{"compound": "AuBiOS", "space_group": "No. 67", "method": "r²SCAN", "heat of formation [eV/atom]": -0.70}
{"compound": "Cu3Co2PtNi2", "space_group": "No. 69", "method": "PET-OMat-S (machine-learned potential)", "heat of formation [eV/atom]": 0.06}
{"compound": "Nb2VN3", "space_group": "No. 139", "method": "PET-OMat-S (machine-learned potential)", "heat of formation [eV/atom]": -0.93}
{"compound": "Ti2NbSiGe5", "space_group": "No. 5", "method": "GGA-PBEsol", "heat of formation [eV/atom]": -0.52}